Simulation summary

At the rSCAN level, NiTeSe (P3m1) shows a mean density of states in a window of roughly ±0.4 eV centred on EF of 0.452 states/eV per atom. At the r2SCAN level, Ni-site Pt (Pt(Ni)) (site 2 of 2) in Fe-Ni compound Fe3Ni2 (#123) (x_Pt = 25%) (remark: doubtful: it relaxed to a cell whose proportions differ from the given one's by over 8%) shows a mean density of states in a window of roughly ±0.4 eV centred on EF of 0.698 states/eV per atom, a spin polarization ratio near the Fermi energy of -58.98 %, a M_tot per cell of 20.18 μB and a largest local spin magnetic moment μ_spin of 3.102 μB. At the WC level, Cl substituting for N in Nb2Cr2CN (P4mm) (1 in 4) shows a mean density of states in a window of roughly ±0.4 eV centred on EF of 0.528 states/eV per atom. At the vdW-DF-C09 level, Sn-site In (In(Sn)) in zirconium tin selenide (ZrSnSe4) (#10) (sublattice concentration 1/4) (remark: doubtful) shows a mean density of states in a window of roughly ±0.4 eV centred on EF of 0.297 states/eV per atom. At the RPBE level, a neutral Nb monovacancy (V(Nb)) (next to 3 C and 3 N) in Nb4CN3 (#8) (simulation box of 24 atoms) shows a mean density of states in a window of roughly ±0.4 eV centred on EF of 0.340 states/eV per atom. According to PBE, Al substituting for Fe in FeCoB2 (Pmn21) (25% Al) has a mean density of states in a window of roughly ±0.4 eV centred on EF of 0.523 states/eV per atom, a spin polarization ratio near the Fermi energy of -13.37 %, a M_tot per cell of 0.921 μB and a largest local spin magnetic moment μ_spin of 0.580 μB. According to PBE, a 2D sheet of niobium disulfide (remark: doubtful) has a mean density of states in a window of roughly ±0.4 eV centred on EF of 0.678 states/eV per atom. According to revPBE, the Sr-Ag-Au compound SrAg2Au3 (#65) has a mean density of states in a window of roughly ±0.4 eV centred on EF of 0.359 states/eV per atom. At the PBEsol level, Ga substituting for Al in RhAl3 (Pm-3m) (1 in 24) shows a mean density of states in a window of roughly ±0.4 eV centred on EF of 0.315 states/eV per atom. According to r2SCAN+SOC, Ge-site Sn (Sn(Ge)) (next to 1 Ge, 4 Si and 5 W) in WGeSi (#38) (x_Sn = 25%) has a mean density of states in a window of roughly ±0.4 eV centred on EF of 0.183 states/eV per atom. According to rev-vdW-DF2, Si-site As (As(Si)) (site 3 of 3) in titanium tantalum silicide (Ti3Ta2Si3) (#40) (sublattice concentration 1/12) has a mean density of states in a window of roughly ±0.4 eV centred on EF of 0.776 states/eV per atom. According to PBEsol, Hf4ZrTi2IrSi8 (#6) has a mean density of states in a window of roughly ±0.4 eV centred on EF of 0.429 states/eV per atom.